Computed values

With harmonic transition-state theory on RPBE//rev-vdW-DF2, we obtain for the reaction Ti(N(CH3)2)2(NH3)(Cp)* → Ti(N(CH3)2)(NH3)(Cp)* + N(CH3)2* on N/Ti-terminated TiN(100) (remark: the barrier may be too low, as DFT didn't follow the whole path) a lg(k_fwd/s⁻¹) at 200 °C of 3.8, a lg(k_fwd/s⁻¹) at 300 °C of 5.2, a lg(k_fwd/s⁻¹) at 400 °C of 6.2 and a log10 kb (s⁻¹ per site, unit coverages) at 300 °C of 1.2.
Calculations on CNH2* → CNH* + H*, Al/Cu-terminated θ-CuAl2(101) with harmonic transition-state theory on r2SCAN+rVV10//rev-vdW-DF2 (remark: the same calculation in rev-vdW-DF2 missed its lab check on barriers) yield a lg(k_fwd/s⁻¹) at 200 °C of 3.6, a lg(k_fwd/s⁻¹) at 300 °C of 5.3, a lg(k_fwd/s⁻¹) at 400 °C of 6.5 and a log10 kb (s⁻¹ per site, unit coverages) at 300 °C of 2.3.